DFT results

formula; symmetry; theory; cell volume per atom [A^3/atom]
Mn3Ir; Pm-3m; GGA-PBEsol; 11.4